Calculated properties

Within SevenNet-0 (machine-learned potential), CuAu-type NiPt is found to have a total energy with respect to the CuPt structure type of -80.88 meV atom⁻¹.

Within MACE-MPA-0 (machine-learned potential), TaAl in Pm3̄m is found to have a total energy with respect to the CuPt structure type of 179.0 meV atom⁻¹.

Within PET-OMat-S (machine-learned potential), HfNb in Cmmm is found to have a total energy with respect to the CuPt structure type of -86.78 meV atom⁻¹.

FeNi in Pm3̄m was studied in DFT (r2SCAN) (remark: doubtful: it includes the strain energy of another functional's geometry), where its total energy with respect to the CuPt structure type equals 32.37 meV atom⁻¹.